First-principles data

reaction Cu(dmap)2* → Cu(CH3N(CH3)CH2CH(CH2)O)(dmap)* + H* on Al-terminated θ-CuAl2(001) precovered with 16.4 H per nm², 1.83 nm² cell, dmap: 1-dimethylamino-2-propoxide by harmonic transition-state theory on RPBE//rev-vdW-DF2 (remark: the surface itself rearranges; a bond is so stretched that an adsorbate may be little more than its pieces; the layer rearranges into a higher form than its reference, and a lower one may exist; an adsorbed state may be short-lived; it may split as it lands; the barrier may be far too high, as the path may not begin at the reactant's lowest pose; may include a further rebuilding of the surface; may be too fast, as any rise to the separated fragments isn't counted) => log10 of the forward rate constant in s⁻¹ (200 °C) -19.2, log10 of the forward rate constant in s⁻¹ (300 °C) -13.4, log10 of the forward rate constant in s⁻¹ (400 °C) -9.4
an O vacancy in amorphous In-Ga oxide (In:Ga = 1:2), mean over sites by HSE06 (relaxed in HSE06) (remark: a learned potential made the glass; not checked against measurements; the RPA puts such levels lower in energy; some of its traps are shallow in r2SCAN, and may ionise in a larger cell) => transition level below conduction band (+2/0) 0.02 eV, transition level below conduction band (+2/0, after any downhill hop at each charge) -0.12 eV
Rh(CH<sub>2</sub>CHCH<sub>2</sub>)(CO)<sub>2</sub>* → Rh(CH<sub>2</sub>CHCH<sub>2</sub>)(CO)* + CO* on Al(CH<sub>3</sub>)-precovered (4.0 nm⁻²) Al/Rh-terminated RhAl(110), A = 1.01 nm² by rev-vdW-DF2 => Rh-C distance in the transition state (breaking bond) 2.52 Å, magnitude of the transition state's imaginary frequency (rigid slab) 86 cm-1, net Bader charge on the adsorbate in the transition state -1.08 e, zero-point correction to the forward barrier -0.02 eV
V_S+F near the h-BN/1L-MoS<sub>2</sub> interface, d = 1.5 Å from interface 1 into ML MoS<sub>2</sub> by r2SCAN+rVV10 (remark: one site in one model; includes a wider rearrangement of the stack; a broken-symmetry spin state; not checked against measurements) => binding energy (positive if bound) relative to a free F atom (charge -1 before and after) 4.05 eV, binding energy (positive if bound) relative to a free F atom (Fermi level at the CBM of monolayer MoS2) 4.13 eV
zincblende ZnS, W-on-Zn substitution (WZn) by DD-RSH-CAM (remark: a charge may not be stable) => highest stable charge 3 e
amorphous In-Zn oxide (In:Zn = 1:5), Zn atom (bonded to 4 O; 3.59 Å from the defect) (the higher in coupling of 2 such) at an O vacancy holding one H (charge +1; as H on metal; the missing O was bonded to 2 In and 2 Zn; nearest metals Zn at 2.0 Å, Zn at 2.0 Å, In at 2.2 Å, In at 2.9 Å and Zn at 3.2 Å) by LAK on r2SCAN geometries (remark: such values missed their lab check; a learned potential made the glass) => quadrupole coupling C_Q of ⁶⁷Zn 8.9 MHz
amorphous Al<sub>2</sub>O<sub>3</sub> capped with amorphous ZrO<sub>2</sub>, Zr atom (bonded to 6 O at 2.03 to 2.22 Å; 3.3 Å from the defect's centre; 3.7 Å into the amorphous ZrO2 from the interface) at an O vacancy (charge -2; 4.2 Å into the amorphous ZrO2 from the interface) in a stack by r2SCAN ΔSCF on HSE06 geometries (remark: atoms' shifts narrowly missed their lab check; one small model of the interface) => core-level Zr 3d binding-energy shift (relative to the same atom without the defect) -1.80 eV
interstitial C near the interface of nitrided SiO2 on the polar faces of 4H-SiC, 0.6 Å into the amorphous SiO2 from interface 2, the C face, (000-1), of 4H-SiC against nitrided SiO2, bonded to 1 N + 1 O + 1 Si at charge +2, bonded to 1 N + 1 O + 2 Si at charge -2, Fermi level at the VBM of 4H-SiC, against graphite by HISS (remark: one site in one model; not checked against measurements) => formation energy (charge +2) 2.66 eV
amorphous InGaZnO_x (In/Ga/Zn molar ratio 3/2/1), In atom (bonded to 6 O; 3.46 Å from the defect) at an O vacancy holding two H (charge +2; as one H on metal and a hydroxyl; the missing O was bonded to 2 In and 1 Ga; nearest metals In at 2.0 Å, In at 2.1 Å, Ga at 2.8 Å, Ga at 3.0 Å and Ga at 3.4 Å) by LAK on r2SCAN geometries (remark: such values missed their lab check, which had only other elements; a learned potential made the glass) => quadrupole coupling C_Q of ¹¹⁵In -224 MHz
interstitial B atom beneath the tetragonal WSi<sub>2</sub>(112) surface with Si termination, B: 1.2 at./nm², strongest-binding site ≤ 2.15 Å deep by rev-vdW-DF2 => height of B above the clean surface's top atoms -1.01 Å, distance from B to the nearest Si 2.01 Å, distance from B to the nearest W 2.44 Å, Bader charge of B -1.57 e
H<sub>3</sub>PO<sub>4</sub>-assisted hydrolysis of the Si–N bond of SiF<sub>2</sub>-NH in the SiF<sub>2</sub>NH(SiH<sub>2</sub>NH)<sub>2</sub> ring (a silicon nitride cluster model) in aqueous solution, 3 additional explicit water molecules, 1 M etchant, associative mechanism by ωB97M-V/SMD//B3LYP-D4 (remark: this method missed its lab check) => Gibbs energy of the fourth transition state relative to the separated reactants (2 H transfers, 25 °C) 20.6 kJ/mol, Gibbs energy of the fourth intermediate relative to the separated reactants (adduct, 25 °C) -40.4 kJ/mol, Gibbs energy of the fifth transition state relative to the separated reactants (Si-O breaks and 3 H transfers, 25 °C) 35.7 kJ/mol, Gibbs energy of the fifth intermediate relative to the separated reactants (adduct, 25 °C) 19.9 kJ/mol, Gibbs energy of the sixth transition state relative to the separated reactants (H transfer, 25 °C) 24.4 kJ/mol, Gibbs energy of the sixth intermediate relative to the separated reactants (adduct, 25 °C) 9.9 kJ/mol
[Y(H<sub>3</sub>SiO<sub>4</sub>)(H<sub>2</sub>O)<sub>7</sub>]²⁺(aq) ⇌ [Y(H<sub>3</sub>SiO<sub>4</sub>)(OH)(H<sub>2</sub>O)<sub>6</sub>]⁺(aq) + H⁺(aq), ligand, in any protonation state: silicate by PBE0-D3(BJ)/SMD//B3LYP-D4 with no outer waters and a literature proton hydration energy (remark: the same calculation in ωB97M-V/SMD missed its lab check; the method's mean absolute error on like measurements is 4.1 log units) => pKa at 25 °C 9.2
Ni<sub>2</sub>Si (#62), Ag-on-Si substitution (AgSi) by optB86b-vdW on r2SCAN geometries (remark: not checked against measurements) => solution energy (against bulk Ag and bulk Si) 2.29 eV
β-Si<sub>3</sub>N<sub>4</sub>(0001) (NH<sub>2</sub>: 6.0 nm⁻², NH: 6.0 nm⁻²), band of the Mo-N stretch of N bonded to Mo and Si (mixed with the Si-N stretch of N bonded to Mo and Si; twist of NH2 bonded to two Si; one mode per cell) at the reacting site before the step N-MoCl4* + NH3 → N-MoCl3(NH2)* + HCl (earlier: MoCl5 binds at N-H and loses Cl as HCl; one surface proton had also moved), simulation cell of 1.5 nm² by rev-vdW-DF2 => mean length of the stretching bonds 1.737 Å
aqueous conversion of [La(C4H3O6)(H2O)6] (tricapped trigonal prismatic, singlet, ligand bound by 1 alcohol O, 1 alcohol OH and 1 carboxyl O, protonated at coordinated alcohol O) to [La(C4H3O6)(H2O)5] (dodecahedral, singlet, ligand bound by 1 alcohol O, 1 alcohol OH and 1 carboxyl O, protonated at coordinated alcohol O), balanced by liquid water; ligand, in any protonation state: L-tartrate by ωB97M-V/SMD//B3LYP-D4 with no outer waters (remark: not checked against measurements) => standard Gibbs energy change at 25 °C -1.1 kJ/mol
W(110) (clean surface), O atom (bonded to N, and to W of the surface) of intact adsorbed N2O, 0.88 nm⁻² coverage by PBEsol ΔSCF on r2SCAN+rVV10 geometries (remark: its lab check passed, but had no case like this; at best metastable, as a reacted form is lower) => core-level O 1s binding energy (from the Fermi level, calibrated to one measured line) 530.88 eV
yttrium interstitial in amorphous AlN, charge +1, Fermi level at the gap centre, ⟨lowest-energy site⟩ averaged over the simulation cells by r2SCAN+rVV10 on r2SCAN geometries (remark: not checked against measurements; a learned potential made the glass) => solution energy (against bulk Y) -0.66 eV, solution energy (against a free Y atom) -5.00 eV
added carbon atom in amorphous Ta<sub>2</sub>N, in one cell, at the most stable site, with nearby atoms Ta 2.18, Ta 2.21, Ta 2.29, Ta 2.41, Ta 2.43, Ta 2.53, Ta 2.73 Å away, without zero-point energy by RPBE on rescaled r2SCAN geometries (remark: not checked against measurements; a most stable site has a host atom moved to another place, and a lower one may have been missed; a learned potential made the glass) => solution energy at the most stable site (per atom, from diamond) -1.09 eV
germanium interstitial in amorphous Ru<sub>80</sub>P<sub>20</sub>, initially placed in the largest voids and relaxed, averaged over sites by RPBE on r2SCAN geometries (remark: not checked against measurements; a learned potential made the glass) => solution energy (against bulk Ge) 0.21 eV
vacant oxygen site near the boundary between amorphous SiO<sub>2</sub> and the (-201) face of β-phase Ga<sub>2</sub>O<sub>3</sub>, distance to interface 2 = 4.2 Å, in a-SiO<sub>2</sub>, Si coordination number 2 by HSE (remark: one site in one model; this method missed its lab check) => transition level above valence band of β-Ga2O3 (+2/+1) 3.15 eV, transition level below conduction band of β-Ga2O3 (+2/+1) 1.04 eV, transition level above valence band of amorphous SiO2 (+2/+1) 3.64 eV, transition level below conduction band of amorphous SiO2 (+2/+1) 3.84 eV, transition level above valence band of β-Ga2O3 (+1/0) 3.35 eV, transition level below conduction band of β-Ga2O3 (+1/0) 0.84 eV
SiH<sub>2</sub>CH<sub>3</sub> on Si-terminated NbSi<sub>2</sub>(10-12) with a preadsorbed N(CH<sub>3</sub>)<sub>2</sub> density of 3.9 × 10¹⁴ cm⁻², A = 1.53 nm² by optB88-vdW//rev-vdW-DF2 (remark: the same calculation in rev-vdW-DF2 missed its lab check on clean surfaces; the surface itself rearranges) => formation energy (against CH4(g), SiH4(g) and H2(g)) -0.17 eV, change in adsorption energy from the clean surface (positive if weaker) 0.47 eV
the aqueous equilibrium [Mn(HSO4)(H2O)5]⁺ ⇌ [Mn(SO4)(H2O)5] + H⁺, ligand, in any protonation state: sulfate by PBE0-D3(BJ)/SMD//B3LYP-D4 with no outer waters and a literature proton hydration energy (remark: the same calculation in ωB97M-V/SMD missed its lab check; the method's mean absolute error on like measurements is 4.1 log units) => pKa at 25 °C -0.4
IrAl (Pm-3m), Co migration by the vacancy mechanism, on Al's site, paired with a vacancy of Al by RPBE on r2SCAN geometries (remark: not checked against measurements; activation energies built on it missed their lab check) => migration barrier (in all three dimensions) 2.48 eV, top of the highest hop in which the guest moves (above the lowest guest-vacancy pair) 2.48 eV
amorphous InGaZnO_x (In/Ga/Zn molar ratio 2/3/1), O atom (neighbours Ga at 1.86 Å (which has 5 O), Zn at 2.03 Å (5 O), In at 2.10 Å (6 O); 2.85 Å from the defect) at interstitial H (charge -1; as H on metal; nearest metals Zn at 1.7 Å, Zn at 2.0 Å, In at 2.4 Å, In at 2.8 Å and Ga at 3.6 Å) by r2SCAN ΔSCF (remark: not checked against measurements; a learned potential made the glass; usually not the lowest form at this charge; includes a lasting rearrangement of the glass; without the cell's charged background, about 0.2 eV higher per unit of positive charge) => core-level O 1s binding-energy shift (relative to its element's mean in the defect-free film) -1.13 eV
hafnon (HfSiO<sub>4</sub>), vacant Si site (VSi), charge +2, spin 2, about Cs symmetry, nucleus: O with 1 Si at 1.63 Å and 2 Hf at 2.13 to 2.32 Å, 2.2 Å from the atom with the most spin by r2SCAN on HSE06 geometries (remark: a lower, rearranged state exists; the state is in doubt; the sign means little, as η is near 1) => quadrupole coupling eQVzz/h of ¹⁷O 3.82 MHz
wurtzite CdS (P63mc), Rh on Cd's site, with the pure elements as reservoirs by HSE (remark: a hybrid suits this metal reservoir poorly; not checked against measurements) => formation energy with Fermi level in mid gap 1.73 eV, most stable charge with Fermi level in mid gap 0.00 e, formation energy with Fermi level at valence band top (charge +2) 1.28 eV, formation energy with Fermi level at valence band top (charge +1) 1.32 eV, formation energy with Fermi level at valence band top (charge 0) 1.73 eV
wurtzite GaN (P63mc), Os on Ga's site, charge +2, spin 1/2, about Cs symmetry, nucleus: Os with 4 N at 1.88 to 1.96 Å, part of the defect and with the most spin by HSE (remark: transition-metal guests' couplings missed their lab check; the orbital term is left out, and may be large; the isotropic part lacks core polarization; in a test radical the isotropic part was over 25% off the all-electron value) => axial ¹⁸⁹Os hyperfine coupling b (A∥ = a + 2b) -69.4 MHz
interstitial H near the Al<sub>2</sub>O<sub>3</sub>/Al<sub>0.25</sub>Ga<sub>0.75</sub>N(0001) interface, a-Al<sub>2</sub>O<sub>3</sub>/Al<sub>0.25</sub>Ga<sub>0.75</sub>N(000-1) (N face) interface 2, 4.6 Å into the a-Al<sub>2</sub>O<sub>3</sub>, 1 O bonded at q = +1, 1 Al bonded at q = -1 by r²SCAN (remark: one site in one model; a metastable level in HSE06; the same calculation in HSE06 missed its lab check) => transition level above valence band of Al0.25Ga0.75N (0/-1) 0.92 eV
terminal O atom attached to only one Si near the a-SiO<sub>2</sub>/monolayer MoS<sub>2</sub> heterointerface, 1.1 Å into the amorphous SiO2 from interface 2, total charge 0, reaction: O-H + H′2 → O-H′ + HH′ by r2SCAN+rVV10 (remark: one path at one site in one model; the same calculation in HSE06 missed its lab check) => forward barrier 2.95 eV, reverse barrier 2.95 eV, reaction energy (final less initial state) 0.00 eV
gaseous CBrI, name: bromoiodomethylene by binary-encounter-Bethe (BEB) theory on G0W0 levels//ωB97X-D3(BJ) (remark: not checked against measurements) => electron-impact ionization rate coefficient (Maxwellian electrons, kT = 2 eV) 5.2e-16 m³/s, electron-impact ionization rate coefficient (Maxwellian electrons, kT = 3 eV) 3.8e-15 m³/s, electron-impact ionization rate coefficient (Maxwellian electrons, kT = 5 eV) 2.2e-14 m³/s, electron-impact ionization rate coefficient (Maxwellian electrons, kT = 10 eV) 9.9e-14 m³/s
stibnite Sb<sub>2</sub>S<sub>3</sub> (#62), interstitial N (N<sub>i</sub>), chemical potentials referenced to the elemental phases by r2SCAN+rVV10 with HSE06 band edges (remark: a lower state may be missing; not checked against measurements) => formation energy with Fermi level in mid gap 1.78 eV, most stable charge with Fermi level in mid gap -1 e
second TS of Si-N bond scission by H<sub>3</sub>PO<sub>4</sub> in aqueous solution (SiF<sub>3</sub>-N(SiH<sub>3</sub>)<sub>2</sub> cluster model of silicon nitride), 1 further explicit water, etchant at 1 mol/L, associative path; at this point: H transfer by ωB97M-V/SMD//B3LYP-D4 => Si-N Wiberg bond order (bond to the leaving group) 0.62, intrinsic atomic orbital charge on the central Si 1.98 e, intrinsic atomic orbital charge on the leaving N -1.23 e